[PET-MAD-S 1.6 (machine-learned potential)] K2Zn3P2Br2 in Ima2, +3% shear strain between [001] and [100] (remark: doubtful): energy relative to the unstrained cell = -2.089 meV/atom, shear stress = -0.162 GPa
[GW (G₀W₀@PBE)] rutile O2Sn in P4_2/mnm, biaxially strained by -1% in the (001) plane: calculated smallest direct gap = 1.925 eV; vs observed: unstrained O2Sn (P42/mnm): band gap 3.5 eV (approximate)